{"compound": "ordered Ga0.125Al0.875N", "space_group": "Cm, #8", "system": "silver interstitial, an ordered alloy", "method": "HSE06", "remark": "a lower state may be missing; less sure for a partly filled d or f shell; the host's gap may be too narrow; this method missed its lab check", "transition level above valence band (+2/+1) [eV]": 0.42, "transition level below conduction band (+2/+1) [eV]": 4.81, "transition level above valence band (+1/-1) [eV]": 4.44, "transition level below conduction band (+1/-1) [eV]": 0.79}
{"compound": "unsupported (0001) film of hexagonal (P-3m1) La2O3, 6 cation layers thick", "system": "indexed on a 3.9 × 3.9 × 6.1 Å cell, 2×2 cell, bare, doped with 1 Hf for La and 1 N for O per 53 Å² cell, dopants in the second cation layer", "method": "r2SCAN+rVV10", "remark": "not checked against measurements", "solution energy (taking up monoclinic HfO2 and NH3 and giving off hexagonal La2O3 and H2O) [eV per Hf]": 3.523, "change on doping in the vacuum-level step (face near the dopants minus far face) [eV]": 0.15}
{"compound": "NF3 adsorbed on fluorinated anatase TiO2(101), with 5.2 terminal F and 5.2 bridging F per nm²", "system": "coverage 0.86 per nm², intact", "method": "ωB97M-V//r2SCAN+rVV10", "remark": "not checked against measurements", "adsorption energy (negative if bound) [eV]": -0.21}
{"compound": "fluorinated wurtzite ZnO(10-10), with 11.9 F per nm²", "system": "band of the antisymmetric Zn-F stretch of F bonded to two Zn (mixed with the antisymmetric Zn-O stretch of O bonded to four Zn; antisymmetric Zn-F stretch of F bonded to three Zn; 9 modes per cell), 1.3 nm² cell", "method": "PBEsol", "mean length of the stretching bonds [Å]": 1.936}
{"compound": "(0001) face of bare rhenium", "system": "ordered monolayer of the thiol C12H26S (R-SH → RS* + ½ H2, R = dodecyl), 3.81 molecules per nm², 1 per cell", "method": "BEEF-vdW on rev-vdW-DF2 geometries", "remark": "this kind of calculation missed its lab check; such changes were mostly too negative", "change in work function on coating [eV]": -1.60}
{"compound": "gas-phase oxidative addition of GeH4 to the acetylacetonate complex Rh(C2H4)2(acac), yielding RhH(C2H4)2(GeH3)(acac)", "system": "acac: acetylacetonate", "method": "ωB97X-D3(BJ)", "remark": "a species has a lower, rearranged form", "Ge-H distance (broken bond, in the product) [Å]": 2.52, "Ge-H Mayer bond order (broken bond, in the product)": 0.07, "Rh-Ge distance (new bond in the product) [Å]": 2.38, "Rh-Ge Mayer bond order (new bond in the product)": 0.93, "Rh-H distance (new bond in the product) [Å]": 1.54, "Rh-H Mayer bond order (new bond in the product)": 0.79}
{"compound": "α-cristobalite SiO2(101) surface with 4.9 single silanol groups per nm²", "system": "band of the bend of OH bonded to B (mixed with the B-O stretch of OH bonded to B; the 2nd highest in wavenumber of 3 such; one mode per cell) at the reacting site before the step B-O-H* + Hf(NMe2)4 → B-O-Hf(NMe2)3* + HNMe2 (earlier: BCl3 binds at O-H and loses Cl as HCl, then H2O replaces the grafted group's Cl with OH, releasing HCl (twice)), 1.6 nm² cell", "method": "rev-vdW-DF2", "remark": "not checked against measurements", "infrared intensity (per cell, field normal to the surface) [km/mol]": 13}
{"compound": "hydroxylated (-111) face of monoclinic-phase HfO2 bearing 2.3 terminal and 2.3 bridging OH groups per square nanometer", "system": "O atom (in C8H19N2OW; bonded to H and W, and to Hf of the surface) of the adsorbed product of the step O-W(NtBu)2(NMe2)* + H2O → O-W(NtBu)2(OH)* + HNMe2 (earlier: W(NtBu)2(NMe2)2 binds at O-H and loses NMe2 as HNMe2), coverage 0.76 per nm²", "method": "PBEsol ΔSCF on r2SCAN+rVV10 geometries", "remark": "not checked against measurements; the product may have lower forms", "core-level O 1s binding-energy shift (relative to O bonded to 2 H in gaseous H2O) [eV]": -2.37}
{"compound": "amorphous oxide with a metal composition of In:Ga:Zn = 2:1:2", "system": "O atom (bonded to 1 In and 2 Zn; 2.72 Å from the defect) at interstitial H (charge -1; as a hydroxyl; nearest metals Zn at 2.6 Å, Zn at 2.7 Å, In at 2.7 Å, Ga at 3.0 Å and Zn at 3.2 Å)", "method": "LAK on r2SCAN geometries", "remark": "such values missed their lab check; a learned potential made the glass; it may ionize in a larger cell; metals trap two of the electrons, and in HSE06 such forms are almost never as stable as charge +1; includes a lasting rearrangement of the glass", "quadrupole coupling C_Q of ¹⁷O [MHz]": 5.40}
{"compound": "shorted capacitor of wurtzite Al0.67Sc0.33N (0001) on Pt(111) and under Zr-ended ZrN(111)", "system": "8 cation planes thick, ordered alloy with zigzag chains of the rarer cation, fcc Pt and rock-salt ZrN strained to fit the film, abrupt single-domain model, polarized away from the top interface, planes counted from the interface that the polarization points away from", "method": "r2SCAN+rVV10", "remark": "not checked against measurements", "out-of-plane polar cation-anion offset in cation plane 7 [Å]": 0.54, "out-of-plane polar cation-anion offset in cation plane 8 [Å]": 0.59}
{"compound": "gaseous C5Me5H", "system": "name: pentamethylcyclopentadiene", "method": "G0W0@ωB97X-D3(BJ)//ωB97X-D3(BJ)", "binding energy of occupied level 7 (counted from the highest, with levels of like energy grouped) [eV]": 13.3, "binding energy of occupied level 8 (counted from the highest, with levels of like energy grouped) [eV]": 13.8, "binding energy of occupied level 9 (counted from the highest, with levels of like energy grouped) [eV]": 14.0, "binding energy of occupied level 10 (counted from the highest, with levels of like energy grouped) [eV]": 14.4, "binding energy of occupied level 11 (counted from the highest, with levels of like energy grouped) [eV]": 14.6, "binding energy of occupied level 12 (counted from the highest, with levels of like energy grouped) [eV]": 14.9}
{"compound": "single interstitial In atom in a-Ta3N5", "system": "charge +3, mean over cells", "method": "r2SCAN", "remark": "not checked against measurements; a learned potential made the glass; a lower path may be missing", "barrier to migrate 10 Å from its lowest site [eV]": 4.00}